Calculated properties

1. Ni3PtAg5 (Imm2): HSE magnetic moment 0.3 μB/atom